Computed values

YMoN3 (P2_1/m, no. 11), (010) facet, film thickness 7.3 Å | r²SCAN | calculated smallest direct gap 1.561 eV
InAl3As3Sb (R3m, no. 160) | r²SCAN | calculated smallest direct gap 0.874 eV
BNbO4 (F-43m, no. 216), (110) facet, film thickness 8.1 Å | HISS+SOC | calculated smallest direct gap 2.345 eV
Y6NiBr10 (P-1, no. 2), (010) facet, film thickness 8.1 Å | HISS | calculated smallest direct gap 1.309 eV
HgZn2S2Te (Imm2, no. 44), (100) facet, film thickness 8.0 Å | r²SCAN | calculated smallest direct gap 1.899 eV
AgCdInS3 (Cm, no. 8), (010) facet, film thickness 8.1 Å | HSE | calculated smallest direct gap 2.310 eV
Cd4AsSe2I (I-42m, no. 121), (100) facet, film thickness 9.3 Å | GGA-PBEsol | calculated smallest direct gap 1.151 eV
CdHg2SeTe2 (Cmc2_1, no. 36), (100) facet, film thickness 13.5 Å | HSE | calculated smallest direct gap 1.410 eV
InGa4As5 (Cm, no. 8) | HSE12s | calculated smallest direct gap 1.159 eV; vs measured: Ga0.8In0.2As (alloy, F-43m): band gap = 1.13 eV (film, 300 K, direct, epitaxial single crystal on (100) GaAs, n = 1e17 to 1e18 cm-3, electroreflectance)
SrMgBiI (R-3m), sheet, 1 layer | rVV10 | calculated smallest direct gap 1.222 eV
Tl5F3Br2 (C2/m, no. 12) | GGA-PBEsol | calculated smallest direct gap 2.228 eV
MgZn4S3Te2 (R3m), (11-20) surface, 4.0 Å film | HSE | calculated smallest direct gap 3.801 eV
Cd3ZnSe3Te (Cm, no. 8), (010) facet, film thickness 4.3 Å | HSE | calculated smallest direct gap 3.120 eV
Sr2In2O5 (C2/m, no. 12), (100) facet, film thickness 9.6 Å | HSE | calculated smallest direct gap 3.131 eV
Bi3InSe6 (Cmc2_1, no. 36), (100) facet, film thickness 11.5 Å | HSE | calculated smallest direct gap 2.252 eV
InAl4N2P3 (R3m, no. 160), (11-20) facet, film thickness 7.3 Å | r2SCAN+rVV10 | calculated smallest direct gap 1.448 eV
TiCu3O4 (Cm, no. 8), (010) facet, film thickness 5.9 Å | HSE (remark: doubtful: the gap is so narrow that the bands may be crossed or inverted) | calculated smallest direct gap 0.090 eV
K2HgTe2 (C2/m), (001) surface, 8.4 Å film | HISS | calculated smallest direct gap 2.910 eV
rock-salt zinc monoxide, (110) facet, film thickness 9.1 Å | LAK | calculated smallest direct gap 0.542 eV; vs measured: bulk ZnO (wurtzite, P63mc): band gap = 3.2 eV
Ba4SbTe2Br (I4/mmm, no. 139), (100) facet, film thickness 13.8 Å | DFT-LDA | calculated smallest direct gap 0.714 eV
RbLiGeF6 (P312, no. 149) | DFT-LDA | calculated smallest direct gap 6.013 eV
MgCuP (P4/nmm, no. 129) | GGA-PBEsol (remark: doubtful: the gap is so narrow that the bands may be crossed or inverted) | calculated smallest direct gap 0.361 eV
HgZn2S2Se (R3m, no. 160), (11-20) facet, film thickness 3.9 Å | r2SCAN+D3(BJ) | calculated smallest direct gap 2.634 eV
Li2RaSnSe4 (I-42m), (100) surface, 3.6 Å film | TASK | calculated smallest direct gap 3.018 eV